{"formula": "rhombohedral double perovskite Ba2BiO6Ta", "case": "under biaxial strain of +0.8% in the (0001) plane", "xc": "r²SCAN", "effective mass of electrons [m_0]": 0.52}
{"formula": "LiReO4 (lithium perrhenate)", "sg": "No. 227", "xc": "PBE", "remark": "doubtful", "effective mass of electrons [m_0]": 3.67}
{"formula": "ScInSi2O7", "sg": "C2", "xc": "PBEsol", "effective mass of electrons [m_0]": 0.52}
{"formula": "Na2O2Pt", "sg": "No. 71", "case": "under biaxial strain of +1.2% in the (001) plane", "xc": "PBEsol", "effective mass of electrons [m_0]": 0.88}
{"formula": "ordered Ba0.5Ca0.5F2", "sg": "No. 166", "case": "+1.5% biaxial strain parallel to (11-20), zero out-of-plane strain", "xc": "PBE+D3", "effective mass of electrons [m_0]": 0.51}
{"formula": "SnS2 (tin disulfide)", "case": "nanosheet, biaxially strained in plane by +4.5%", "xc": "LDA", "effective mass of electrons [m_0]": 0.39}
{"formula": "FK3Te", "sg": "No. 221", "case": "+2.4% biaxial strain parallel to (001), zero out-of-plane strain", "xc": "PBEsol", "effective mass of electrons [m_0]": 0.27}
{"formula": "ordered Cs0.5Li0.5Te0.25Se0.75", "sg": "No. 156", "case": "at a pressure of 0.5 GPa", "xc": "PBE+D3(BJ)", "effective mass of electrons [m_0]": 0.56}
{"formula": "Fe2HfO6Sr", "sg": "No. 146", "case": "under biaxial strain of +1% in the (0001) plane", "xc": "optB88-vdW", "remark": "doubtful", "effective mass of electrons [m_0]": 6.87}
{"formula": "ordered Sn0.2Si0.8C", "sg": "No. 160", "case": "uniaxial [0001] strain of +1.6%", "xc": "GFN1-xTB (tight binding)", "effective mass of electrons [m_0]": 0.63}
{"formula": "Y3Si6N11", "sg": "P4bm", "xc": "r²SCAN", "remark": "doubtful", "effective mass of electrons [m_0]": 2.12}
{"formula": "YAlO3 (yttrium orthoaluminate)", "sg": "No. 74", "case": "+2% biaxial strain parallel to (001), zero out-of-plane strain", "xc": "PBE", "effective mass of electrons [m_0]": 0.83}
{"formula": "ordered AlSe0.5S0.5", "sg": "No. 187", "xc": "PBE+D4", "effective mass of electrons [m_0]": 0.81}
{"formula": "ordered CsCl0.25Br0.75", "sg": "No. 65", "case": "under biaxial strain of -0.5% in the (001) plane", "xc": "PBE", "effective mass of electrons [m_0]": 0.33}
{"formula": "ZnO", "sg": "P42/mnm", "case": "+3% biaxial strain in the (001) plane", "xc": "r²SCAN", "effective mass of electrons [m_0]": 0.20, "experiment": "unstrained ZnO (phase not stated): electron mass = 0.27 m_e (4 K)"}
{"formula": "Zn2HfSnO6", "sg": "R3", "case": "-1.5% uniaxial strain along [0001], other dimensions held", "xc": "PBE", "effective mass of electrons [m_0]": 0.29}